First-principles data

Calculations on the point defect P$_\text{Hf}$ in baddeleyite-type hafnium oxide (charge +1, P relaxed off the site, no free-carrier scattering, 1e20 defects/cm³, axes a < b < c) with HSE06 (partly with r2SCAN force constants) + T-matrix and Boltzmann transport (remark: the same calculation in r2SCAN missed its lab check on dopants that give free carriers; the defect's scattering is probably a little low; the host's anharmonic force constants fit less well than usual) yield a lattice thermal conductivity κ$_{lat}$ in the [100] direction at room temperature of 8.91 W/m-K, a κ$_{ph}$ (∥ b, T = 300 K) of 9.30 W/m-K and a κ$_{lat}$ normal to the ab plane at room temperature of 7.89 W/m-K.

Calculations on substitutional Tl on the Ga sublattice at an anti-phase boundary on (110) in gallium arsenide (GaAs) (space group F$\bar{4}$3m, No. 216) (after a lateral shift from the ideal structure, charge state 0) with r2SCAN (VASP) yield a relaxation volume at a bulk-like site far from the fault plane of 12.9 Å3.

Calculations on an unsupported (010) nanosheet comprising 5 cationic layers of orthorhombic Pca21-Hf$_{0.5}$Zr$_{0.5}$O$_{2}$ (P$_{s}$ along c, interleaved Hf and Zr atomic layers, nothing adsorbed) with LDA on r2SCAN+rVV10 geometries (remark: not checked against measurements) yield a surface energy (mean of both faces) of 2.18 J/m^2, a relative energy with the bulk monoclinic (P21/c) phase set to zero of 766.4 meV per cation, a bulk energy of the parent phase with respect to monoclinic P21/c bulk of 43.3 meV per cation and an absolute vacuum-level difference between the two surfaces of 0.32 eV.

Calculations on gaseous Sb(iPr)Cl2 (name: dichloro(isopropyl)antimony) with r2SCAN-D4//ωB97X-D3(BJ) (remark: not checked against measurements) yield a vertical ionization energy of 8.91 eV, an adiabatic ionization energy of 8.45 eV, an adiabatic electron affinity E$_{ea}$ of 1.64 eV and an anion VDE of 3.20 eV.

With hybrid DFT (HSE06), we obtain for the Zn$_\text{Si}$–Zn$_\text{Si}$ pair in diamond cubic silicon (charge 0, spin 1, about D3d symmetry, nucleus: Si with 4 Si at 2.36 Å, 4.42 Å from the atom with the most spin, mean of 6 alike) (remark: the ground state is unsure; probably depends on the cell's size) a Voronoi spin population of the atom of 0.002 electrons and a PAW-sphere p spin population of the atom of 0.001 electrons.

Calculations on the reaction InCl* + F* + HCl(g) → InCl2* + HF(g) at a top In atom (originally bonded to 3 O and 3 F) on fluorinated (111)-oriented slab of bixbyite In$_{2}$O$_{3}$ with 3.4 × 10¹⁴ fluorine atoms per cm² (1.78 nm² supercell) with ωB97M-V//r2SCAN+rVV10 (remark: not checked against measurements; a state may be metastable) yield a reaction energy of the ligand's uptake of -0.36 eV.

With r2SCAN+rVV10, we obtain for Si-substituted wurtzite Al$_{0.75}$Sc$_{0.25}$N (cation-site fraction 12.5%) with compensating cation vacancies (cation-site fraction 4.17%) (fully relaxed Al$_{28}$Sc$_{12}$Si$_{6}$N$_{48}$ supercell, one special quasi-random structure) (remark: the same calculation in HSE06 missed its lab check) a theoretical electronic band gap (counting any defect levels) of 2.88 eV.

Calculations on the gas-phase ion-pair formation e⁻ + CNMe → CN⁻ + CH3⁺ + e⁻ (parent molecule: methyl isocyanide) with PBE0-D3(BJ)//ωB97X-D3(BJ) (remark: not checked against measurements) yield a 0 K thermochemical limit for the reaction of 10.47 eV.

Calculations on SiF$_{3}$I adsorbed on the (10$\bar{1}$2) facet of NbSi$_{2}$ with Si as the terminating layer with RPBE//rev-vdW-DF2 (remark: the same calculation in rev-vdW-DF2 missed its lab check) yield an adsorption energy (negative values indicate binding) of 0.28 eV and an energy of formation from HF(g), SiH$_{4}$(g), HI(g) and H$_{2}$(g) of -3.70 eV.

With PBE0-D3(BJ)//ωB97X-D3(BJ), we obtain for gaseous WF2 (name: tungsten difluoride) (remark: not checked against measurements; a ground state's spin is unsure) a vertical ionization energy of 8.48 eV, an adiabatic ionization energy of 8.36 eV, a vertical electron affinity EA_v of 1.08 eV, an adiabatic electron affinity E$_{ea}$ of 1.06 eV and an anion VDE of 1.51 eV.

Calculations on the reaction Zn* + 2 F* → Zn vacancy + ZnF2(g) at a top Zn atom (originally bonded to 4 F and 1 O) on fluorinated wurtzite ZnO(10$\bar{1}$0) with 11.9 F/nm² (1.34 nm² supercell) with HSE06-D3(BJ)//r2SCAN+rVV10 (remark: not checked against measurements; the surface is metastable, as it has a lower form) yield an energy change on desorption of the etch product of 2.60 eV.

Calculations on a Ga atom (bonded to 5 O; 3.12 Å from the defect) at interstitial H (charge -1; as H on metal; nearest metals In at 1.8 Å, Ga at 2.7 Å, In at 2.8 Å, Ga at 2.9 Å and Ga at 3.1 Å) in amorphous In-Ga oxide (In:Ga = 1:1) with DFT (r2SCAN) (remark: not checked against measurements; a learned potential made the glass; usually not the lowest form at this charge; without the cell's charged background, about 0.2 eV higher per unit of positive charge; with the core hole its sign may differ) yield a Ga 1s binding energy shift without final-state effects, relative to the Ga average in the defect-free film of -0.17 eV and a Ga 1s binding energy shift in the initial-state approximation, relative to the same atom without the defect of 0.00 eV.

Calculations on a short-circuited Al(110)/Hf$_{0.5}$Zr$_{0.5}$O$_{2}$(001)/Al(110) capacitor with a polar Pca2_1 film (8 cation planes thick, ordered alloy, fcc Al strained to fit the film, abrupt single-domain model, polarization counted from cubic fluorite, at the interface that the polarization points away from) with r2SCAN+rVV10 (remark: not checked against measurements; the electrode is strained by up to 6.9%; an electrode reconstructed) yield an areal density of Zr(film)–Al(electrode) contacts of 10.1 per nm², a d$_{min}$(Zr_film–Al_electrode) of 3.06 angstrom and an interatomic distance averaged over Zr(film)···Al(electrode) contacts of 3.16 angstrom.

With ωB97M-V/SMD//B3LYP-D4 with no outer waters, we obtain for aqueous [MoF7]⁻ (capped octahedral, singlet) a HOMO level of -12.963 eV, a lowest unoccupied MO energy (orbital may be spatially diffuse) of -2.240 eV, an implicit solvation energy of -195.4 kJ/mol and a dipole moment in the center-of-mass frame of 1.62 D.

Calculations on R3m InGaZnO$_{4}$ with 11.1% of the In atoms replaced by Ti (1.4×10²¹ cm⁻³) (gallium and zinc occupying different crystal layers, neutral dopant superlattice, r2SCAN cell parameters of the undoped host, SOC excluded) with HSE06 on r2SCAN geometries (remark: not checked against measurements; the conduction band edge is ill-defined) yield an energy shift upon doping of the lowest majority-spin level of the split conduction band minimum of -0.131 eV, a majority-spin spectral weight of the lowest CBM sublevel of 22 %, an energy shift upon doping of the second-lowest majority-spin level of the split conduction band minimum of 0.188 eV and a spectral weight of the second-lowest level into which the conduction band edge splits (majority spin) of 76 %.

Calculations on CHC(C)CH(ads) on Mo(111) with RPBE//rev-vdW-DF2 (remark: the same calculation in rev-vdW-DF2 missed its lab check) yield an E$_{f}$ (vs. CH$_{4}$(g), H$_{2}$(g)) of 4.85 eV.

Calculations on the aqueous cleavage of the Si-O bond of Si(OH)2-O in the ring Si(OH)2O(Si(OH)2O)2 (a cluster model of strained SiO2) by HF with H3O⁺ (3 additional explicit water molecules, 1 M preassociated etchant, associative pathway) with LC-ωPBE-D3(BJ)/SMD//B3LYP-D4 (remark: this method missed its lab check; the change with temperature is unreliable) yield a log10 k (Eyring, per bond, k in s⁻¹, 80 °C, 1 M preassociated etchant) of 3.1.

With DFT (r2SCAN), we obtain for AlN in the flat-layer P6_3/mmc-type hexagonal structure (planarity imposed), with Mg on 4.17% and Ta on 2.08% of cation sites (fully relaxed Al$_{45}$Mg$_{2}$TaN$_{48}$ supercell, one special quasi-random structure) (remark: not checked against measurements) a lattice constant a of 3.311 angstrom and a unit-cell parameter c of 4.161 angstrom.

Calculations on the point defect Bi$_\text{La}$ in A-type lanthanum oxide (most stable configuration of each charge state) with hybrid DFT (HSE06) (remark: not checked against measurements) yield a ΔE$_{f}$ (q = 0) at a hydrostatic volume change ΔV/V$_{0}$ = -1.5% of -1 meV, a ΔE$_{f}$ (q = 0) at a hydrostatic volume change ΔV/V$_{0}$ = +1.5% of -7 meV, an E$_{form}$(ε$_{biax}$ = -2%) − E$_{form}$(ε$_{biax}$ = 0), (001) plane, q = 0 of -33 meV, an E$_{form}$(ε$_{biax}$ = +2%) − E$_{form}$(ε$_{biax}$ = 0), (001) plane, q = 0 of 2 meV, an E$_{form}$(ε = -1%) − E$_{form}$(ε = 0), uniaxial σ ∥ [100], q = 0, lowest-energy orientation of -3 meV and an E$_{form}$(ε = +1%) − E$_{form}$(ε = 0), uniaxial σ ∥ [100], q = 0, lowest-energy orientation of 1 meV.

Calculations on PFO(ads) on Ru(0001) with r2SCAN+rVV10//rev-vdW-DF2 (remark: the same calculation in rev-vdW-DF2 missed its lab check) yield an energy of formation from H$_{2}$O(g), PH$_{3}$(g), HF(g) and H$_{2}$(g) of -2.91 eV.

With DFT (r2SCAN), we obtain for a Zn atom (bonded to 4 O; 3.37 Å from the defect) at interstitial H (charge -1; as H on metal; nearest metals In at 1.9 Å, In at 2.2 Å, In at 2.5 Å, In at 2.6 Å and Zn at 3.2 Å) in amorphous In-Ga-Zn oxide (In:Ga:Zn = 4:1:1) (remark: such values missed their lab check; a learned potential made the glass; usually not the lowest form at this charge; includes a lasting rearrangement of the glass) a C_Q(⁶⁷Zn) of -21.1 MHz and a η (EFG) of 0.62.

With harmonic transition-state theory on RPBE//rev-vdW-DF2, we obtain for the splitting of SiI$_{2}$CH$_{3}$* into CH$_{3}$* and SiI$_{2}$* on the silicon-terminated (021) face of ZrSi$_{2}$ (c the shortest axis, b the longest) (remark: only an estimate, as no saddle converged) a log10 k$_{fwd}$ (s⁻¹) at 200 °C of -2.5, a log10 k$_{fwd}$ (s⁻¹) at 300 °C of 0.1, a log10 k$_{fwd}$ (s⁻¹) at 400 °C of 2.0 and a log₁₀(k_−1/s⁻¹), reverse step, per site with θ = 1 for each reacting adsorbate, T = 300 °C of -2.9.

With LAK + Landauer transport, we obtain for Zn at the Σ5 (210)[001] symmetric tilt grain boundary in fcc Ir (solute in place of Ir, solute density per area 3.03 nm⁻²) (remark: the same calculation in r2SCAN missed its lab check on pure metals' clean boundaries; may not be converged) a solute-induced increase in specific grain boundary resistance of 0.346 fΩ m², a RA of 0.831 fΩ m², a 1 − T̄ (T̄ = mean electron transmission probability) of 62.6 % and a Landauer conductance divided by cross-sectional area of 0.7541 ×10¹⁵ S/m².

Calculations on Hf on Ga's site in CuAu-I ordered InGaAs2 (space group P-4m2) (In and Ga in alternate (001) planes (the real alloy is mostly random), charge +1, atom: Ga with 4 As at 2.46 to 2.50 Å, 4.2 Å from the defect) with r2SCAN ΔSCF (remark: such values missed their lab check, which had only other elements; one k-point can split like atoms by about 0.3 eV) yield a Ga 2p core-level shift (CLS) referenced to the ideal bulk crystal of 0.24 eV, an initial-state contribution to the Ga 2p core-level shift relative to the perfect crystal of 0.24 eV and a final-state term of the Ga 2p CLS (referenced to the defect-free bulk) of 0.00 eV.